Compound	Case	Theory	Remark	Thermochemical onset at 0 K [eV]
gas-phase dissociative ionization e⁻ + Mo(CO)4(SMe2) → Mo(CO)4 + Me2S⁺ + 2 e⁻	-	B2GP-PLYP-D3(BJ)//ωB97X-D3(BJ)	not checked against measurements	10.14
the gas-phase dissociative ionization e⁻ + GeH2(OH2) → GeH(OH2)⁺ + H + 2 e⁻	-	CCSD(T)//ωB97X-D3(BJ)	not checked against measurements	9.46
gas-phase dissociative ionization e⁻ + Si(OH)2(OMe)2 → Si(OH)(OMe)2 + OH⁺ + 2 e⁻	-	ωB97M-V//ωB97X-D3(BJ)	not checked against measurements	18.90
gas-phase dissociative ionization e⁻ + SbCl2(NHMe) → SbCl(NHMe)⁺ + Cl + 2 e⁻	-	r2SCAN-D4//ωB97X-D3(BJ)	not checked against measurements	10.50
the gas-phase dissociative ionization e⁻ + GeCl(OH) → GeCl⁺ + OH + 2 e⁻	-	PBE0-D3(BJ)//ωB97X-D3(BJ)	not checked against measurements	11.75
the gas-phase dissociative electron attachment e⁻ + VI4 → VI3⁻ + I	-	r2SCAN-D4//ωB97X-D3(BJ)	not checked against measurements	-0.97
gas-phase dissociative electron attachment e⁻ + SiH2(NMe2) → SiH(NMe2)⁻ + H	-	r2SCAN-D4//ωB97X-D3(BJ)	not checked against measurements	2.08
gas-phase ion-pair dissociation e⁻ + LuCl3 → LuCl2⁺ + Cl⁻ + e⁻	-	ωB97M-V//ωB97X-D3(BJ)	not checked against measurements	8.59
gas-phase dissociative ionization e⁻ + Ru(dmpd)2 → Ru(dmpd)⁺ + dmpd + 2 e⁻	dmpd: 2,4-dimethylpentadienyl	PBE0-D3(BJ)//ωB97X-D3(BJ)	not checked against measurements	10.14
gas-phase EI fragmentation AsOF + e⁻ → [AsF]⁺ + O + 2e⁻	-	r2SCAN-D4//ωB97X-D3(BJ)	not checked against measurements	15.00
the gas-phase dissociative ionization e⁻ + TiCl(OMe) → TiCl⁺ + OCH3 + 2 e⁻	-	ωB97M-V//ωB97X-D3(BJ)	not checked against measurements; unsure, as CCSD(T) disagrees	11.66
gas-phase dissociative ionization e⁻ + GaMe2(OH) → GaMe2 + OH⁺ + 2 e⁻	-	r2SCAN-D4//ωB97X-D3(BJ)	not checked against measurements	17.53
gas-phase EI fragmentation AlH(OH)2 + e⁻ → [Al(OH)2]⁺ + H + 2e⁻	-	CCSD(T)//ωB97X-D3(BJ)	not checked against measurements; a structure keeps a stray imaginary mode	10.92
the gas-phase dissociative ionization e⁻ + RuF3Cl → RuF3⁺ + Cl + 2 e⁻	-	CCSD(T)//ωB97X-D3(BJ)	not checked against measurements; some of this molecule's thresholds have a large triples correction; a ground state's spin is unsure	13.10
reaction ReO2F3(g) + e⁻ → ReOF3(g) + O⁻(g)	-	r2SCAN-D4//ωB97X-D3(BJ)	not checked against measurements	4.67
EI fragmentation AlCl(OH2) + e⁻ → [H2O]⁺ + AlCl + 2e⁻ (gas phase)	-	ωB97M-V//ωB97X-D3(BJ)	not checked against measurements	12.79
gas-phase ion-pair formation e⁻ + SbH2(OiPr) → SbH2⁻ + OiPr⁺ (rearranged) + e⁻	-	CCSD(T)//ωB97X-D3(BJ)	not checked against measurements	7.19
gas-phase dissociative electron attachment e⁻ + MoCl2(OEt) → MoCl2 + OEt⁻	-	ωB97M-V//ωB97X-D3(BJ)	not checked against measurements	2.26
fragmentation of an isolated GaH3(C2H4) molecule into GaH3⁻ and C2H4 upon electron attachment	-	ωB97M-V//ωB97X-D3(BJ)	not checked against measurements	0.09
gas-phase dissociative ionization e⁻ + n-C3F7OCH3 → C2F5⁺ + CH3OCF2 + 2 e⁻	parent molecule: heptafluoropropyl methyl ether	ωB97M-V//ωB97X-D3(BJ)	-	13.12
the gas-phase dissociative electron attachment e⁻ + GeH(SiH3) → GeH + SiH3⁻	-	PBE0-D3(BJ)//ωB97X-D3(BJ)	not checked against measurements	1.09
the gas-phase dissociative electron attachment e⁻ + WH2Cl → WHCl + H⁻	-	r2SCAN-D4//ωB97X-D3(BJ)	not checked against measurements	2.27
gas-phase dissociative electron attachment e⁻ + SiMe2(CF3) → SiMe2⁻ + CF3	-	PBE0-D3(BJ)//ωB97X-D3(BJ)	not checked against measurements	2.19
ionizing collision of an electron with a free SnF3(OH) molecule producing SnF2(OH) + F⁺ + 2e	-	r2SCAN-D4//ωB97X-D3(BJ)	not checked against measurements	22.05
reaction MoCl(CO)3(g) + e⁻ → MoCl(CO)2⁻(g) + CO⁺(g) + e⁻	-	r2SCAN-D4//ωB97X-D3(BJ)	not checked against measurements	13.44
gas-phase dissociative ionization e⁻ + SiMe2(SH) → SiMe(SH) + CH3⁺ + 2 e⁻	-	CCSD(T)//ωB97X-D3(BJ)	not checked against measurements	11.98
reaction BH(OH2)(g) + e⁻ → BH⁻(g) + H2O⁺(g) + e⁻	-	r2SCAN-D4//ωB97X-D3(BJ)	not checked against measurements; a structure keeps a stray imaginary mode; the neutral has a lower form	12.37
gas-phase dissociative ionization e⁻ + Si(CH2tBu)(OMe)3 → Si(OMe)3 + CH2tBu⁺ (rearranged) + 2 e⁻	-	B2GP-PLYP-D3(BJ)//ωB97X-D3(BJ)	not checked against measurements	10.41
the gas-phase dissociative electron attachment e⁻ + CH2FCHF2 → CHF2CHF⁻ (as loosely held pieces) + H	parent molecule: 1,1,2-trifluoroethane	CCSD(T)//ωB97X-D3(BJ)	not checked against measurements	2.39
the gas-phase dissociative electron attachment e⁻ + La(iPrCp)2 → La(iPrCp) + iPrCp⁻	-	B2GP-PLYP-D3(BJ)//ωB97X-D3(BJ)	not checked against measurements; a ground state's spin is unsure	2.70
gas-phase dissociative ionization e⁻ + EtOH → CH2OH⁺ + CH3 + 2 e⁻	parent molecule: ethanol	PBE0-D3(BJ)//ωB97X-D3(BJ)	-	11.22
gas-phase ion-pair dissociation e⁻ + CF2ICF2I → CF2ICF2⁺ + I⁻ + e⁻	parent molecule: tetrafluoro-1,2-diiodoethane	PBE0-D3(BJ)//ωB97X-D3(BJ)	not checked against measurements	7.55